First-principles data

r2SCAN+rVV10 run on dimer-reconstructed Si(100)-(2×1) surface with each dimer atom capped by one Cl, etch step (*Si)2(*SiCl)SiCl + Cl(g) → (*Si)(*SiCl)SiCl2 + *Si• (Cl• breaking the Si-Si back bond), 1.18 nm² slab cell (remark: not checked against measurements; without the halogen atom's spin-orbit coupling) finished: E_ads before reaction (negative = bound) = -0.27 eV
HSE06-D3(BJ)//r2SCAN+rVV10 with a CCSD(T) cluster correction run on hydroxylated (101) face of α-cristobalite (SiO2) bearing 4.9 Q³ silanols per nm², etch step (*O)3Si(NH2) + H2O(g) → (*O)3Si(OH) + NH3(g) (H2O replacing NH2), A_cell = 1.63 nm² (remark: not checked against measurements) finished: adsorption energy E_ads before reaction (negative = exothermic) = -0.68 eV, E_rxn (non-interacting products minus non-interacting reactants) = -0.31 eV, energy of reaction from infinitely separated reactants to surface-bound products prior to desorption = -0.55 eV, energy required to desorb the volatile reaction product = 0.24 eV